DFT results

* rock-salt BaO: a model fitted to full electron-phonon transport (PBEsol, on bands fitted to HSE06's) maximum n-type power factor (direction-averaged, from a model fitted to full matrix elements) 5.9 μW/(cm K²)
* MgCdSe2 (Pna21), carriers: electrons: a model fitted to full electron-phonon transport (PBEsol, on bands fitted to HSE06's) maximum n-type power factor (direction-averaged, from a model fitted to full matrix elements) 4.1 μW/(cm K²)